Calculated properties

[PBEsol] wurtzite AlN alloyed with Lu at 8.33% of the cation sites, (0001) film at +1% biaxial strain, one quasi-random Al44Lu4N48 cell, single domain (remark: not checked against measurements): e33 piezoelectric coefficient = 2.02 C/m2, e31 piezoelectric coefficient = -0.64 C/m2, e15 piezoelectric coefficient = -0.26 C/m2, substrate-clamped piezoelectric coefficient (e31,f) = -1.47 C/m2
[LDA] Pca2₁ HfO2, (011) film at -3% biaxial strain, single domain, axis 1 the long one and 3 along the polarization as counted from fluorite (remark: not checked against measurements): e33 piezoelectric coefficient = -1.79 C/m2, e31 piezoelectric coefficient = -0.69 C/m2, e32 piezoelectric coefficient = -1.20 C/m2, e15 piezoelectric coefficient = 0.08 C/m2, e24 piezoelectric coefficient = 0.99 C/m2
[r2SCAN+rVV10] Hf0.75Zr0.25O2:Ba (Pca2₁, 3.12% cation-site substitution, 1.56% of O sites vacant for charge balance), stress-free, one quasi-random Hf23Zr8BaO63 cell, single domain, axis 1 the long one and 3 along the polarization as counted from fluorite (remark: not checked against measurements): e33 piezoelectric coefficient = -1.49 C/m2, e31 piezoelectric coefficient = -1.58 C/m2, e32 piezoelectric coefficient = -1.72 C/m2, e15 piezoelectric coefficient = -0.25 C/m2, e24 piezoelectric coefficient = 0.57 C/m2
[LDA] ZrO2 (Pca2₁) doped with Si at 6.25% of the cation sublattice, (111) film at +1% biaxial strain, one quasi-random Zr30Si2O64 cell, single domain, axis 1 the long one and 3 along the polarization as counted from fluorite (remark: not checked against measurements): e33 piezoelectric coefficient = -1.74 C/m2, e31 piezoelectric coefficient = -1.59 C/m2, e32 piezoelectric coefficient = -1.95 C/m2, e15 piezoelectric coefficient = -0.22 C/m2, e24 piezoelectric coefficient = 1.02 C/m2
[r²SCAN] HfO2 in the polar orthorhombic (Pca2₁) phase with anion-site N (3.12%) and compensating vacancies on 1.56% of the O sites, (111) film at +2% biaxial strain, Hf32O61N2 cell, single domain, axis 1 the long one and 3 along the polarization as counted from fluorite (remark: not checked against measurements): e33 piezoelectric coefficient = -1.26 C/m2, e31 piezoelectric coefficient = -2.86 C/m2, e32 piezoelectric coefficient = -1.66 C/m2, e15 piezoelectric coefficient = -0.53 C/m2, e24 piezoelectric coefficient = 0.54 C/m2
[LDA] wurtzite AlN alloyed with B at 4.17% of the cation sites, (0001) film at -1% biaxial strain, one quasi-random Al46B2N48 cell, single domain (remark: not checked against measurements): e33 piezoelectric coefficient = 1.43 C/m2, e31 piezoelectric coefficient = -0.70 C/m2, e15 piezoelectric coefficient = -0.41 C/m2, substrate-clamped piezoelectric coefficient (e31,f) = -1.11 C/m2
[r²SCAN] wurtzite AlN co-doped with Mg (16.7% of cation sites) and Ta (8.33% of cation sites), stress-free, one quasi-random Al36Mg8Ta4N48 cell, single domain (remark: not checked against measurements): e33 piezoelectric coefficient = 1.75 C/m2, e31 piezoelectric coefficient = -0.55 C/m2, e15 piezoelectric coefficient = -0.26 C/m2, substrate-clamped piezoelectric coefficient (e31,f) = -1.22 C/m2
[r²SCAN] wurtzite ZnO alloyed with Ca at 25% of the cation sites, stress-free, one quasi-random Zn36Ca12O48 cell, single domain (remark: not checked against measurements): e33 piezoelectric coefficient = 1.76 C/m2, e31 piezoelectric coefficient = -0.62 C/m2, e15 piezoelectric coefficient = -0.43 C/m2, substrate-clamped piezoelectric coefficient (e31,f) = -1.91 C/m2
[LDA] ZrO2:Nd (Pca2₁, 6.25% cation-site substitution, 1.56% of O sites vacant for charge balance), (001) film at +2% biaxial strain, one quasi-random Zr30Nd2O63 cell, single domain, axis 1 the long one and 3 along the polarization as counted from fluorite (remark: not checked against measurements): e33 piezoelectric coefficient = -2.29 C/m2, e31 piezoelectric coefficient = -2.03 C/m2, e32 piezoelectric coefficient = -1.90 C/m2, e15 piezoelectric coefficient = -0.41 C/m2, e24 piezoelectric coefficient = 0.59 C/m2
[r²SCAN] polar orthorhombic (Pca21) Hf0.5Zr0.5O2, (101) film at +1% biaxial strain, one quasi-random Hf16Zr16O64 cell, single domain, axis 1 the long one and 3 along the polarization as counted from fluorite (remark: not checked against measurements): e33 piezoelectric coefficient = -1.37 C/m2, e31 piezoelectric coefficient = -2.16 C/m2, e32 piezoelectric coefficient = -1.63 C/m2, e15 piezoelectric coefficient = -0.33 C/m2, e24 piezoelectric coefficient = 0.70 C/m2
[r²SCAN] ZnS in the wurtzite structure, stress-free, single domain (remark: not checked against measurements): e33 piezoelectric coefficient = 0.16 C/m2, e31 piezoelectric coefficient = -0.15 C/m2, e15 piezoelectric coefficient = -0.11 C/m2, substrate-clamped piezoelectric coefficient (e31,f) = -0.19 C/m2
[r2SCAN+rVV10] wurtzite AlN with Zn on 8.33% of the cation sites and Si on 8.33% of the cation sites, (0001) film at -3% biaxial strain, one quasi-random Al40Zn4Si4N48 cell, single domain (remark: not checked against measurements): e33 piezoelectric coefficient = 0.92 C/m2, e31 piezoelectric coefficient = -0.76 C/m2, e15 piezoelectric coefficient = -0.53 C/m2, substrate-clamped piezoelectric coefficient (e31,f) = -0.99 C/m2
[LDA] polar o-phase HfO2 with Si replacing 6.25% of the cations plane by plane, in adjacent cation planes normal to its b axis, stress-free, Hf30Si2O64 cell, single domain, axis 1 the long one and 3 along the polarization as counted from fluorite (remark: not checked against measurements; linear only in small strains): e33 piezoelectric coefficient = -1.84 C/m2, e31 piezoelectric coefficient = -1.81 C/m2, e32 piezoelectric coefficient = -1.45 C/m2, e15 piezoelectric coefficient = -0.36 C/m2, e24 piezoelectric coefficient = 0.75 C/m2
[PBEsol] ZrO2:Sc (Pca2₁, 6.25% cation-site substitution, 1.56% of O sites vacant for charge balance), (001) film at +3% biaxial strain, one quasi-random Zr30Sc2O63 cell, single domain, axis 1 the long one and 3 along the polarization as counted from fluorite (remark: not checked against measurements): e33 piezoelectric coefficient = -2.34 C/m2, e31 piezoelectric coefficient = -3.55 C/m2, e32 piezoelectric coefficient = -2.30 C/m2, e15 piezoelectric coefficient = -0.70 C/m2, e24 piezoelectric coefficient = 0.43 C/m2
[r2SCAN+rVV10] wurtzite GaN alloyed with La at 16.7% of the cation sites, stress-free, one quasi-random Ga40La8N48 cell, single domain (remark: not checked against measurements): e33 piezoelectric coefficient = 0.91 C/m2, e31 piezoelectric coefficient = -0.52 C/m2, e15 piezoelectric coefficient = -0.47 C/m2, substrate-clamped piezoelectric coefficient (e31,f) = -0.85 C/m2
[LDA] wurtzite AlN with O on 12.5% of the anion sites and compensating vacancies on 4.17% of the cation sites, stress-free, Al46N42O6 cell, single domain (remark: not checked against measurements): e33 piezoelectric coefficient = 1.58 C/m2, e31 piezoelectric coefficient = -0.80 C/m2, e15 piezoelectric coefficient = -0.36 C/m2, substrate-clamped piezoelectric coefficient (e31,f) = -1.31 C/m2
[PBEsol] ZrO2 (Pca2₁) doped with Ti at 6.25% of the cation sublattice, (001) film at 0% biaxial strain, one quasi-random Zr30Ti2O64 cell, single domain, axis 1 the long one and 3 along the polarization as counted from fluorite (remark: not checked against measurements): e33 piezoelectric coefficient = -1.98 C/m2, e31 piezoelectric coefficient = -2.60 C/m2, e32 piezoelectric coefficient = -2.37 C/m2, e15 piezoelectric coefficient = -0.47 C/m2, e24 piezoelectric coefficient = 0.72 C/m2
[r²SCAN] wurtzite AlN co-doped with Mg (16.7% of cation sites) and Ta (8.33% of cation sites), (0001) film at +1% biaxial strain, one quasi-random Al36Mg8Ta4N48 cell, single domain (remark: not checked against measurements): e33 piezoelectric coefficient = 2.01 C/m2, e31 piezoelectric coefficient = -0.49 C/m2, e15 piezoelectric coefficient = -0.19 C/m2, substrate-clamped piezoelectric coefficient (e31,f) = -1.34 C/m2
[HSE06] polar orthorhombic (Pca21) ZrO2 with Nb on 12.5% of the cation sites and compensating vacancies on 3.12% of the cation sites, stress-free, one quasi-random Zr27Nb4O64 cell, single domain, axis 1 the long one and 3 along the polarization as counted from fluorite (remark: not checked against measurements): e33 piezoelectric coefficient = -1.92 C/m2, e31 piezoelectric coefficient = -3.86 C/m2, e32 piezoelectric coefficient = -2.61 C/m2, e15 piezoelectric coefficient = -0.54 C/m2, e24 piezoelectric coefficient = 0.42 C/m2
[LDA] Hf0.5Zr0.5O2:Gd (Pca2₁, 6.25% cation-site substitution, 1.56% of O sites vacant for charge balance), (001) film at +1% biaxial strain, one quasi-random Hf15Zr15Gd2O63 cell, single domain, axis 1 the long one and 3 along the polarization as counted from fluorite (remark: not checked against measurements): e33 piezoelectric coefficient = -1.82 C/m2, e31 piezoelectric coefficient = -1.38 C/m2, e32 piezoelectric coefficient = -1.54 C/m2, e15 piezoelectric coefficient = -0.23 C/m2, e24 piezoelectric coefficient = 0.64 C/m2
[r2SCAN+rVV10] wurtzite GaN alloyed with La at 8.33% of the cation sites, (0001) film at -3% biaxial strain, one quasi-random Ga44La4N48 cell, single domain (remark: not checked against measurements): e33 piezoelectric coefficient = 0.53 C/m2, e31 piezoelectric coefficient = -0.73 C/m2, e15 piezoelectric coefficient = -0.57 C/m2, substrate-clamped piezoelectric coefficient (e31,f) = -0.90 C/m2
[HSE06] wurtzite AlN with Zn on 4.17% of the cation sites and Hf on 4.17% of the cation sites, stress-free, one quasi-random Al44Zn2Hf2N48 cell, single domain (remark: not checked against measurements): e33 piezoelectric coefficient = 1.66 C/m2, e31 piezoelectric coefficient = -0.62 C/m2, e15 piezoelectric coefficient = -0.32 C/m2, substrate-clamped piezoelectric coefficient (e31,f) = -1.17 C/m2
[LDA] wurtzite ZnO co-doped with Li (4.17% of cation sites) and In (4.17% of cation sites), stress-free, one quasi-random Zn44Li2In2O48 cell, single domain (remark: not checked against measurements): e33 piezoelectric coefficient = 1.39 C/m2, e31 piezoelectric coefficient = -0.70 C/m2, e15 piezoelectric coefficient = -0.54 C/m2, substrate-clamped piezoelectric coefficient (e31,f) = -1.44 C/m2
[r²SCAN] wurtzite AlN alloyed with Gd at 33.3% of the cation sites, (0001) film at +3% biaxial strain, one quasi-random Al32Gd16N48 cell, single domain (remark: not checked against measurements): e33 piezoelectric coefficient = 2.24 C/m2, e31 piezoelectric coefficient = -0.55 C/m2, e15 piezoelectric coefficient = -0.23 C/m2, substrate-clamped piezoelectric coefficient (e31,f) = -1.68 C/m2
[r2SCAN+rVV10] wurtzite AlN with Ca on 18.8% of the cation sites and compensating vacancies on 6.25% of the N sites, stress-free, one quasi-random Al39Ca9N45 cell, single domain (remark: not checked against measurements): e33 piezoelectric coefficient = 1.27 C/m2, e31 piezoelectric coefficient = -0.55 C/m2, e15 piezoelectric coefficient = -0.32 C/m2, substrate-clamped piezoelectric coefficient (e31,f) = -1.10 C/m2
[r2SCAN+rVV10] wurtzite AlN co-doped with Mg (33.3% of cation sites) and V (16.7% of cation sites), stress-free, one quasi-random Al24Mg16V8N48 cell, single domain (remark: not checked against measurements; functionals disagree widely): e33 piezoelectric coefficient = 2.13 C/m2
[LDA] wurtzite Al0.75Sc0.25N with Zn on 8.33% of the cation sites and O on 8.33% of the anion sites, stress-free, one quasi-random Al32Sc12Zn4N44O4 cell, single domain (remark: not checked against measurements): e33 piezoelectric coefficient = 2.59 C/m2, e31 piezoelectric coefficient = -0.77 C/m2, e15 piezoelectric coefficient = -0.30 C/m2, substrate-clamped piezoelectric coefficient (e31,f) = -2.35 C/m2
[LDA] Hf0.5Zr0.5O2 (polar orthorhombic, No. 29) doped with La and Ta on 3.12% and 3.12% of the cation sites respectively, stress-free, one quasi-random Hf15Zr15LaTaO64 cell, single domain, axis 1 the long one and 3 along the polarization as counted from fluorite (remark: not checked against measurements): e33 piezoelectric coefficient = -1.74 C/m2, e31 piezoelectric coefficient = -1.40 C/m2, e32 piezoelectric coefficient = -1.53 C/m2, e15 piezoelectric coefficient = -0.18 C/m2, e24 piezoelectric coefficient = 0.77 C/m2
[HSE06] polar orthorhombic (Pca21) ZrO2 with Al on 12.5% of the cation sites, Ti on 6.25% of the cation sites and compensating vacancies on 3.12% of the O sites, stress-free, one quasi-random Zr26Al4Ti2O62 cell, single domain, axis 1 the long one and 3 along the polarization as counted from fluorite (remark: not checked against measurements; the polar phase is strongly distorted): e33 piezoelectric coefficient = -2.00 C/m2, e31 piezoelectric coefficient = -2.10 C/m2, e32 piezoelectric coefficient = -1.43 C/m2, e15 piezoelectric coefficient = -0.24 C/m2, e24 piezoelectric coefficient = 0.36 C/m2
[r²SCAN] wurtzite AlN in which Zn replaces 12.5% of the cations and 4.17% of the N sites are left vacant for charge compensation, stress-free, one quasi-random Al42Zn6N46 cell, single domain (remark: not checked against measurements): e33 piezoelectric coefficient = 1.40 C/m2, e31 piezoelectric coefficient = -0.53 C/m2, e15 piezoelectric coefficient = -0.31 C/m2, substrate-clamped piezoelectric coefficient (e31,f) = -0.95 C/m2
[r2SCAN+rVV10] wurtzite GaN alloyed with Yb at 33.3% of the cation sites, stress-free, one quasi-random Ga32Yb16N48 cell, single domain (remark: not checked against measurements): e33 piezoelectric coefficient = 1.86 C/m2, e31 piezoelectric coefficient = -0.62 C/m2, e15 piezoelectric coefficient = -0.31 C/m2, substrate-clamped piezoelectric coefficient (e31,f) = -1.65 C/m2
[HSE06] wurtzite GaN alloyed with B at 2.08% of the cation sites, stress-free, one quasi-random Ga47BN48 cell, single domain (remark: not checked against measurements): e33 piezoelectric coefficient = 0.75 C/m2, e31 piezoelectric coefficient = -0.41 C/m2, e15 piezoelectric coefficient = -0.28 C/m2, substrate-clamped piezoelectric coefficient (e31,f) = -0.59 C/m2